## Ga8TeSe7 (P3m1), -2.4% biaxial strain in the (0001) plane
PET-OMat-S+D3(BJ) (machine-learned potential) results
strain energy per atom: 10.06 meV/atom
mean in-plane stress σ∥ (positive = tensile): -2.784 GPa

## Ge3Si (P-4m2), -2% biaxial strain in the (100) plane
rVV10 results
remark: without LO-TO splitting
highest Γ-point phonon frequency: 391 cm^-1